DFT results

We ran vdW-DF-C09 on Co3Ni (11-20) [R-3m] (3.7 Å slab) and found that its magnetic moment per atom is 1.52 μB per atom.
We ran HSE06 on HfTi3Ir2Al16 [I4mm] and found that its calculated electronic band gap is 0.00 eV.
When Ag2ZnSnS4 [I-42m] is calculated with r2SCAN, the calculated width of the largest electronic gap close to E_F is 0.670 eV and the calculated electronic gap between occupied and empty levels is 0.670 eV.
We ran HSEsol on MgCd2SSe2 (010) [Immm] (11.0 Å slab) and found that its calculated direct band gap is 1.695 eV.
When neutral interstitial Sr in SrMgPd2Ga [I-4m2] (calculated in a cell of 25 atoms) is calculated with LDA, the mean density of states in a window of roughly ±0.4 eV centred on E_F is 0.448 states/eV per atom.
We ran HSE06 on P substituting for S (site 1 of 4) in Li2CoGeS4 [Pc] (1 in 16) and found that its calculated width of the largest electronic gap close to E_F is 1.476 eV, its calculated electronic gap between occupied and empty levels is 1.476 eV, its net spin magnetization integrated over the cell is 13 μ_B and its highest spin moment of any atom is 2.587 μ_B.
When a neutral In vacancy (site 2 of 4) in In2SeS [P63mc] (48-atom cell) is calculated with rVV10 (remark: doubtful: the moment doesn't fit the electron count, so bands are partly filled on this k-mesh), the net spin magnetization integrated over the cell is 0.760 μ_B and the highest spin moment of any atom is 0.136 μ_B.
We ran r2SCAN on Ga4NP2Sb [Fmm2] and found that its m_h* (harmonic average over directions) is 0.304 mₑ.
We ran PBEsol on a thin (10-11)-oriented layer of BaFe2H6 (thickness ≈ 9 Å, indices referred to the ordered cell) and found that its mean density of states in a window of roughly ±0.2 eV centred on E_F is 0.236 states/eV per atom, its spin polarization near E_F is -33.87 % and its highest spin moment of any atom is 2.366 μ_B.
When Ba2Pd6GaAs [R-3m] is calculated with PBEsol, the mean density of states in a window of roughly ±0.2 eV centred on E_F is 0.325 states/eV per atom, the G_VRH is 22.88 GPa, the Hill-averaged Young's modulus is 63.40 GPa, the C11 is 142.9 GPa, the C12 is 71.01 GPa and the C13 is 72.79 GPa.
We ran rVV10 on a sheet of Ta2Cr2O11 [R-3m] (2 layers) and found that its calculated direct band gap is 1.842 eV.
When neutral interstitial H in Mo12Ir2PtAl [Pmm2] (32-atom supercell, referenced to the pure elements) is calculated with r²SCAN+SOC (remark: doubtful: it includes the strain energy of another functional's geometry), the E_form is 0.42 eV.